crystal & space group & system & method & remark & result \\
\hline
orthorhombic PtSi₄ & Ccce & pressurized to 7.5 GPa & PBEsol & - & DOS within ~0.2 eV of EF 0.110 states/eV per atom \\
tetragonal MnRu₂PtNi₄ & P4/mmm & keeping the MnFe₂PtNi₄ lattice & mBEEF & doubtful & DOS within ~0.2 eV of EF 1.201 states/eV per atom; spin polarisation in the vicinity of the Fermi level 27.62 %; largest local spin magnetic moment μ_spin 3.323 μ_B \\
trigonal HfTi₂C₂ & P3m1 & - & LDA & - & DOS within ~0.2 eV of EF 0.388 states/eV per atom \\
hexagonal CoNi₃ & P-6m2 & +1.5% biaxial strain parallel to (0001) & PBEsol+SOC & doubtful: the average over energy may be far from the value at the Fermi level itself, and can even change the other way & DOS within ~0.2 eV of EF 1.495 states/eV per atom \\
AuIn2 & Fm-3m & +3.6% shear strain between [001] and [110] & HISS & doubtful: the k-mesh, or the interpolation on it, may be too coarse & DOS within ~0.2 eV of EF 0.288 states/eV per atom; Fermi velocity averaged over the Fermi surface 13.83 10⁵ m/s \\
tetragonal YFeGa & P4/nmm & +1% biaxial strain parallel to (110) & rMS-RPBEl & - & DOS within ~0.2 eV of EF 0.601 states/eV per atom; energy difference ΔE with respect to the unstrained lattice 1.969 meV atom⁻¹; average in-plane normal stress (+ tensile, − compressive) 1.793 GPa \\
monoclinic bismuth monophosphide (BiP) & C2/m & pressurized to 0.5 GPa & mBEEF & - & DOS within ~0.2 eV of EF 0.217 states/eV per atom \\
TiW2Ge2 & P4/mbm & on the lattice of TiTa2Ge2 & PBEsol & - & DOS within ~0.2 eV of EF 0.732 states/eV per atom \\